Calculated properties

TiVAs (P4/nmm)
functional: MACE-MPA-0 (machine-learned potential)
formation enthalpy: -0.8 eV atom⁻¹